Computed values

With PET-OMAD-S (machine-learned potential), we obtain for rhombohedral HgInPSe (space group R3m) (remark: without LO-TO splitting) a highest Γ-point phonon frequency of 301 cm-1.